Simulation summary

HISS predicts that the (10-10) hexagonal La3ZnAl3Si2 surface in No. 189 (t_film = 6.2 Å) has a density of states within about 0.2 eV of the Fermi energy of 0.301 states/eV per atom. r2SCAN meta-GGA predicts that the (100) tetragonal TlCuF3 surface in No. 140 (t_film = 5.9 Å) (remark: doubtful) has a density of states within about 0.2 eV of the Fermi energy of 0.236 states/eV per atom. HSE06 hybrid DFT gives the (111) surface of Y6Al2N in Fm-3m (21.9 Å film) a density of states within about 0.2 eV of the Fermi energy of 0.704 states/eV per atom. MS-B86bl predicts that hexagonal MnPtGe in No. 187 has a density of states within about 0.2 eV of the Fermi energy of 0.415 states/eV per atom, a mean Fermi velocity ⟨vF⟩ of 5.446 10⁵ m/s, a degree of spin polarisation around EF of -34.83 % and a max. atomic spin moment ms of 3.775 μ_B. HSE06 hybrid DFT predicts that the (11-20) rhombohedral Hf2ZrVN4 surface in No. 160 (t_film = 7.9 Å) has a density of states within about 0.2 eV of the Fermi energy of 0.349 states/eV per atom. DFT (PBEsol) gives the (001) surface of Nb6Mo5Co in Immm (6.7 Å film) a density of states within about 0.2 eV of the Fermi energy of 1.208 states/eV per atom, a degree of spin polarisation around EF of -2.73 % and a max. atomic spin moment ms of 1.203 μ_B. r2SCAN+rVV10 gives the (110) surface of TiMoN in I41md (4.4 Å film) a density of states within about 0.2 eV of the Fermi energy of 0.888 states/eV per atom. DFT (PBEsol) predicts that the (010) orthorhombic WCrO4 surface in No. 65 (t_film = 10.0 Å) (remark: not the ground state) has a density of states within about 0.2 eV of the Fermi energy of 0.372 states/eV per atom, a degree of spin polarisation around EF of 8.24 % and a max. atomic spin moment ms of 2.459 μ_B. HSE06 hybrid DFT gives rhombohedral Zr2C in No. 166 a density of states within about 0.2 eV of the Fermi energy of 0.452 states/eV per atom and a mean Fermi velocity ⟨vF⟩ of 4.719 10⁵ m/s. HSE06 hybrid DFT predicts that the (11-20) rhombohedral Sc4Cu2ZnAl surface in No. 166 (t_film = 7.0 Å) has a density of states within about 0.2 eV of the Fermi energy of 0.661 states/eV per atom. r2SCAN meta-GGA gives the (110) surface of Y3Au2Zn in P4/mmm (7.5 Å film) (remark: doubtful) a density of states within about 0.2 eV of the Fermi energy of 0.941 states/eV per atom. r2SCAN meta-GGA gives the (0001) hexagonal Au2Sb surface in No. 194 (t_film = 17.1 Å) a density of states within about 0.2 eV of the Fermi energy of 0.454 states/eV per atom. r2SCAN+D3(BJ)-ATM gives monoclinic Ca2Zn3In in No. 8 a density of states within about 0.2 eV of the Fermi energy of 0.434 states/eV per atom. BEEF-vdW gives the (010) orthorhombic HfPt3Pd4 surface in No. 71 (t_film = 9.9 Å) a density of states within about 0.2 eV of the Fermi energy of 0.835 states/eV per atom. r2SCAN meta-GGA predicts that a sheet of HfMoSn2Se8 in C2/m (1 layer) (remark: not the ground state) has a density of states within about 0.2 eV of the Fermi energy of 0.273 states/eV per atom, a degree of spin polarisation around EF of 51.23 % and a max. atomic spin moment ms of 1.684 μ_B. HSE06 hybrid DFT gives the (11-20) hexagonal ZrNb3N4 surface in No. 187 (t_film = 7.5 Å) a density of states within about 0.2 eV of the Fermi energy of 0.426 states/eV per atom. HSE06 hybrid DFT predicts that the (10-10) hexagonal Ta2Co3Sn surface in No. 194 (t_film = 8.6 Å) has a density of states within about 0.2 eV of the Fermi energy of 0.625 states/eV per atom. DFT (PBEsol) predicts that the (010) surface of La2In in Pnma (5.5 Å film) has a density of states within about 0.2 eV of the Fermi energy of 1.478 states/eV per atom. DFT (PBEsol) predicts that hexagonal Mn3Cu4Ge2 in No. 189 has a density of states within about 0.2 eV of the Fermi energy of 0.553 states/eV per atom, a degree of spin polarisation around EF of -24.26 %, a VRH shear modulus G of 64.27 GPa, a polycrystalline Young's modulus (Hill) of 166.9 GPa, a stiffness matrix element C11 of 229.5 GPa and a stiffness matrix element C12 of 101.7 GPa. DFT (PBEsol) gives the (100) tetragonal ZrRhPdAl surface in No. 119 (t_film = 6.2 Å) a density of states within about 0.2 eV of the Fermi energy of 0.701 states/eV per atom. r2SCAN meta-GGA predicts that the (010) monoclinic Sc3PTe surface in No. 11 (t_film = 5.8 Å) has a density of states within about 0.2 eV of the Fermi energy of 0.994 states/eV per atom. WC gives the (110) monoclinic Pd8ZnIn2 surface in No. 12 (t_film = 7.8 Å) a density of states within about 0.2 eV of the Fermi energy of 0.437 states/eV per atom. AM05 gives the (100) tetragonal Ag4Cu surface in No. 129 (t_film = 11.4 Å) a density of states within about 0.2 eV of the Fermi energy of 0.308 states/eV per atom. PBEsol+SOC predicts that UV2O6 in P-31m (remark: doubtful) has a density of states within about 0.2 eV of the Fermi energy of 0.773 states/eV per atom.